{"formula": "scandium monogermanide", "sg": "Cmcm", "case": "strained +3% in shear between [001] and [100]", "xc": "r2SCAN meta-GGA", "calculated band gap [eV]": 0.0}